Simulation summary

formula & system & method & remark & electric quadrupole interaction constant C_Q(⁶⁷Zn) [MHz] & EFG tensor asymmetry \\
\hline
amorphous In-Ga-Zn oxide (In:Ga:Zn = 2:1:2) & Zn atom (bonded to 4 O; 3.73 Å from the defect) at an O vacancy holding one H (charge -1; as H on metal; the missing O was bonded to 3 In and 1 Ga; nearest metals Ga at 1.6 Å, In at 2.2 Å, In at 2.4 Å, In at 2.5 Å and Ga at 3.4 Å) & r2SCAN & such values missed their lab check; a learned potential made the glass; the structure isn't a minimum in HSE06; it may ionize in a larger cell; metals trap two of the electrons, and in HSE06 such forms are almost never as stable as charge +1 & 18.3 & 0.70 \\